DFT results

Task: estimate the PBE0-D4//rev-vdW-DF2 result for solid C9H20BN (SMILES [BH3-][N+]12CCCCC1CCCC2) (molecular crystal, space group Pnma, 4 formula units per primitive cell) (remark: the same calculation in rev-vdW-DF2 missed its lab check on differences between like compounds; melting and decomposition are ignored).
Answer: log10 of the 25 °C saturation vapor pressure in Pa 1.2, log10 of the 50 °C saturation vapor pressure in Pa 2.3, log10 of the 100 °C saturation vapor pressure in Pa 4.0, log10 of the 150 °C saturation vapor pressure in Pa 5.3 and equilibrium sublimation temperature at p = 1 Torr 319 K

Q: What does r2SCAN-D4//rev-vdW-DF2 give for solid Fe(C8H7F3NOS)2(OtBu) (C8H7F3NOS has SMILES Cc1nc(C=C([O-])C(F)(F)F)sc1C) (molecular crystal, space group P-1, 2 formula units per primitive cell) (remark: the same calculation in rev-vdW-DF2 missed its lab check on differences between like compounds; melting and decomposition are ignored; this method overstates metal-organics' vapor pressures, on average over tenfold; a very soft mode may overstate the entropy and pressure)?
A: The log10 of the 25 °C saturation vapor pressure in Pa is -8.1, the log10 of the 175 °C saturation vapor pressure in Pa is 1.4, the log10 of the 225 °C saturation vapor pressure in Pa is 3.2, the log10 of the 275 °C saturation vapor pressure in Pa is 4.7 and the equilibrium sublimation temperature at p = 1 Torr is 467 K.

Task: estimate the r2SCAN+rVV10//rev-vdW-DF2 result for solid In2(C6H12NO)2(Me)4 (C6H12NO has SMILES CC([O-])=NC(C)(C)C) (molecular crystal, space group P-1, hypothetical packing copied from the Al analogue) (remark: the same calculation in rev-vdW-DF2 missed its lab check on differences between like compounds; melting and decomposition are ignored).
Answer: log10 of the 75 °C saturation vapor pressure in Pa 0.7

Task: estimate the PBE0-D4//rev-vdW-DF2 result for solid Ti(C5H4tBu)(C5H7N2)Cl2 (C5H7N2 has SMILES Cc1cc(C)[n-]n1) (molecular crystal, space group P-1, 2 formula units per primitive cell) (remark: the same calculation in rev-vdW-DF2 missed its lab check on differences between like compounds; melting and decomposition are ignored; this method overstates metal-organics' vapor pressures, on average over tenfold).
Answer: log10 of the 25 °C saturation vapor pressure in Pa -1.5, log10 of the 100 °C saturation vapor pressure in Pa 2.3, log10 of the 150 °C saturation vapor pressure in Pa 4.1, log10 of the 200 °C saturation vapor pressure in Pa 5.5 and equilibrium sublimation temperature at p = 1 Torr 368 K

Q: What does r2SCAN+rVV10//rev-vdW-DF2 give for solid Ba(C5Me5)2(thf)2 (molecular solid crystallizing in C2/c, primitive cell containing 4 formula units) (remark: the same calculation in rev-vdW-DF2 missed its lab check on differences between like compounds; melting and decomposition are ignored)?
A: The log10 of the 25 °C saturation vapor pressure in Pa is -13.4, the log10 of the 200 °C saturation vapor pressure in Pa is -1.0, the log10 of the 250 °C saturation vapor pressure in Pa is 1.0, the log10 of the 300 °C saturation vapor pressure in Pa is 2.6 and the equilibrium sublimation temperature at p = 1 Torr is 557 K.

Q: What does PBE0-D4//rev-vdW-DF2 give for solid Cr(C10H9)2 (C10H9 has SMILES Cc1cc2cccc[c-]2c1) (molecular solid crystallizing in P21/c, primitive cell containing 2 formula units) (remark: the same calculation in rev-vdW-DF2 missed its lab check on differences between like compounds; melting and decomposition are ignored; this method overstates metal-organics' vapor pressures, on average over tenfold)?
A: The log10 of the 25 °C saturation vapor pressure in Pa is -2.4, the log10 of the 100 °C saturation vapor pressure in Pa is 1.5, the log10 of the 150 °C saturation vapor pressure in Pa is 3.3, the log10 of the 200 °C saturation vapor pressure in Pa is 4.7 and the equilibrium sublimation temperature at p = 1 Torr is 390 K.

Task: estimate the r2SCAN+rVV10//rev-vdW-DF2 result for solid Sn(tBu)2(OAc)2 (molecular solid crystallizing in P21/c, primitive cell containing 4 formula units) (remark: the same calculation in rev-vdW-DF2 missed its lab check on differences between like compounds; melting and decomposition are ignored).
Answer: log10 of the 25 °C saturation vapor pressure in Pa -2.0, log10 of the 50 °C saturation vapor pressure in Pa -0.5, log10 of the 100 °C saturation vapor pressure in Pa 1.9, log10 of the 150 °C saturation vapor pressure in Pa 3.7 and equilibrium sublimation temperature at p = 1 Torr 380 K

Q: What does PBE0-D4//rev-vdW-DF2 give for solid Bi2(Et)4 (molecular crystal, space group P21/c, 2 formula units per primitive cell) (remark: the same calculation in rev-vdW-DF2 missed its lab check on differences between like compounds; melting and decomposition are ignored; this method overstates metal-organics' vapor pressures, on average over tenfold)?
A: The log10 of the 0 °C saturation vapor pressure in Pa is -0.5, the log10 of the 25 °C saturation vapor pressure in Pa is 1.0, the log10 of the 50 °C saturation vapor pressure in Pa is 2.3, the log10 of the 100 °C saturation vapor pressure in Pa is 4.4 and the equilibrium sublimation temperature at p = 1 Torr is 319 K.